Calculated properties

* clean, distorted cubic TaN(100) surface, Si atom (bonded to 3 H and Si, and to N of the surface) of intact adsorbed Si2H6, surface coverage 0.65 nm⁻²: r2SCAN+rVV10 (remark: the thin slab distorts; the surface is metastable, as it has a lower form; at best metastable, as a reacted form is lower) length of the shortest silicon–hydrogen bond 1.56 Å, longest Si–H bond 1.71 Å, Si–Si bond length 2.35 Å, bond length between adsorbate Si and surface N 1.75 Å, Δz above the uppermost heavy atom of the adsorbate-free surface 1.2 Å